First-principles data

Li2NaO6V3 (Cm, no. 8) was studied in r2SCAN (remark: without LO-TO splitting), where its highest zone-center phonon frequency equals 731 cm⁻¹.
beta-AuSe (C2/m, no. 12) (uniaxial [001] strain of +1%) was studied in r2SCAN+D3(BJ) (remark: without LO-TO splitting), where its highest zone-center phonon frequency equals 228 cm⁻¹.
Within GFN1-xTB (tight binding), B3GaN4 (P3m1, no. 156) (remark: without LO-TO splitting) is found to have a highest zone-center phonon frequency of 1084 cm⁻¹.
Ag2ZnSe4 (I41/a) was studied in HSE06 (remark: without LO-TO splitting), where its highest zone-center phonon frequency equals 242 cm⁻¹.
Al4N3P (P3m1, no. 156) (under 3 GPa) was studied in r2SCAN (remark: without LO-TO splitting), where its highest zone-center phonon frequency equals 794 cm⁻¹.
LiGeP (R3m) was studied in PET-OMAD-S (machine-learned potential) (remark: without LO-TO splitting), where its highest zone-center phonon frequency equals 502 cm⁻¹.
gurimite (Ba3O8V2) (-1.5% biaxial strain parallel to (0001), zero out-of-plane strain) was studied in PBEsol (remark: without LO-TO splitting), where its highest zone-center phonon frequency equals 868 cm⁻¹.
PRuSr (P4/nmm, no. 129) (-2.4% biaxial strain parallel to (001), zero out-of-plane strain) was studied in SevenNet-0 (machine-learned potential) (remark: without LO-TO splitting), where its highest zone-center phonon frequency equals 355 cm⁻¹.